{"compound": "monoclinic Pt-Pd compound Pt2Pd5", "space_group": "C2/m", "method": "DFT-PBEsol", "remark": "without LO-TO splitting", "highest zone-center phonon frequency [cm⁻¹]": 215}
{"compound": "Ti3Ta3C4Si2", "space_group": "P-3m1", "system": "neutral C vacancy (site 2 of 2), 48-atom cell, from the pure elements", "method": "DFT-PBEsol", "formation energy [eV]": 2.16}
{"compound": "monoclinic LaBiO4 (lanthanum bismuth oxide)", "space_group": "C2/c", "system": "(001) face, film thickness 8.3 Å", "method": "DFT-HSE06", "theoretical band gap [eV]": 2.36}
{"compound": "ZrTa5Ru6", "space_group": "P2/m", "system": "(001) surface, 20.4 Å film", "method": "HISS", "theoretical band gap [eV]": 0.00}
{"compound": "orthorhombic Ni-Ag-In compound NiAgIn2", "space_group": "Imm2", "system": "(010) face, film thickness 4.3 Å", "method": "DFT-HSE06", "remark": "doubtful: the cells may differ in a second way, such as a distortion that only some of them made, so their differences needn't come from the stated change", "density of states within about 0.2 eV of the Fermi level [states/eV per atom]": 0.527}
{"compound": "monoclinic As1 S2", "space_group": "P2_1", "method": "rVV10", "formation energy [eV per atom]": -0.22}
{"compound": "GdVO4", "space_group": "I41/amd", "system": "P substituting for O, 1 in 24", "method": "DFT-r2SCAN", "remark": "doubtful", "theoretical widest gap near the Fermi level [eV]": 0.731}
{"compound": "monoclinic Ge2 Si3", "space_group": "C2/c", "method": "DFT-HSE06", "theoretical smallest direct gap [eV]": 1.893}
{"compound": "Sc6As2S", "space_group": "C2/m", "system": "(010) surface, 7.4 Å film", "method": "BEEF-vdW", "density of states within about 0.2 eV of the Fermi level [states/eV per atom]": 1.203}
{"compound": "ZnSb2", "space_group": "P21/c", "system": "(100) surface, 9.8 Å film", "method": "DFT-HSE06", "electron affinity [eV]": 3.50}
{"compound": "BaIrIn2", "space_group": "Cmcm", "system": "(110) surface, 4.1 Å film", "method": "DFT (LDA)", "remark": "doubtful: it includes the strain energy of another functional's geometry", "surface energy [J/m²]": 1.07}
{"compound": "Co2ZnSi", "system": "(110) film, about 11 Å thick (on the ordered crystal's own axes), with Ni for the outermost Co", "method": "HSEsol", "net magnetic moment [μB per atom]": 0.31}
{"compound": "orthorhombic Hf-Ti-Pt-Ni compound HfTiPt3Ni3", "space_group": "Fmmm", "method": "BEEF-vdW", "remark": "doubtful: the average over energy may be far from the value at the Fermi level itself, and can even change the other way", "density of states within about 0.4 eV of the Fermi level [states/eV per atom]": 0.571}
{"compound": "triclinic As2 Ga3 In4 Sb5", "space_group": "P1", "system": "neutral In_As center (next to 4 Ga and 2 In), 28-site supercell", "method": "DFT-r2SCAN", "density of states within about 0.4 eV of the Fermi level [states/eV per atom]": 0.438}
{"compound": "orthorhombic PbZrSe3 (lead zirconium selenide)", "space_group": "Pnma", "method": "DFT-PBEsol", "formation energy [eV per atom]": -0.99}
{"compound": "Zr5FeSb3", "space_group": "P63/mcm", "system": "Bi substituting for Sb, 1 in 12", "method": "BEEF-vdW", "remark": "doubtful: the cell may not be fully relaxed", "net spin moment of the cell [μB]": 4.185, "largest spin moment on one atom [μB]": 1.320}
{"compound": "tetragonal Cu2 P1 S4", "space_group": "I-42m", "system": "(101) face, film thickness 13.8 Å", "method": "DFT-r2SCAN", "work function [eV]": 5.88}
{"compound": "monoclinic titanium trialuminide (TiAl3)", "space_group": "C2/m", "system": "Nb_Ti center, sublattice concentration 1/9", "method": "DFT-PBEsol", "remark": "doubtful: it relaxed to a cell whose proportions differ from the given one's by over 8%", "density of states within about 0.4 eV of the Fermi level [states/eV per atom]": 0.560}
{"compound": "ScZrRuCo", "space_group": "F-43m", "system": "Ni substituting for Co, 1 in 8", "method": "DFT-r2SCAN", "remark": "doubtful: the cells may be in different spin or electronic states, so their differences needn't come from the stated change", "substitution energy [eV]": -1.60}
{"compound": "LuMoO4Cl", "space_group": "P-1", "method": "DFT (LDA)", "theoretical band gap [eV]": 2.84}
{"compound": "rhombohedral Ta-W-Mo compound Ta3W3Mo", "space_group": "R3m", "system": "Mo-site vanadium, sublattice concentration 1/4", "method": "DFT-r2SCAN", "lattice constant a [Å]": 4.527, "lattice constant c [Å]": 19.53, "mean distance from the doped site to its 14 nearest neighbours [Å]": 2.956, "change in volume per atom [%]": -0.418}
{"compound": "tetragonal Fe-Zn-Al compound Fe2ZnAl", "space_group": "I-4m2", "method": "DFT-PBEsol", "density of states within about 0.4 eV of the Fermi level [states/eV per atom]": 0.697, "spin polarisation near the Fermi level [%]": -35.31, "largest spin moment on one atom [μB]": 2.177}
{"compound": "tetragonal Ta-Nb-Ga compound Ta2NbGa2", "space_group": "P4/mbm", "system": "(100) face, film thickness 6.8 Å", "method": "DFT-HSE06", "density of states within about 0.2 eV of the Fermi level [states/eV per atom]": 0.598}
{"compound": "cubic Ra-Sn compound Ra2Sn", "space_group": "Fm-3m", "system": "(111) face, film thickness 4.9 Å", "method": "SCAN+rVV10", "remark": "doubtful: the gap is so narrow that the bands may be crossed or inverted", "theoretical smallest direct gap [eV]": 0.709}